Calculated properties

[DD-RSH-CAM with spin-orbit coupling] copper(I) iodide (space group F-43m, no. 216): theoretical band-gap energy = 3.56 eV; vs experiment: CuI (γ, cubic, F-43m): band gap = 3.12 eV (direct, at low temperature)
[r2SCAN meta-GGA] Ca4OF6 (space group P4_2/nmc, no. 137): enthalpy of formation = -4.03 eV atom⁻¹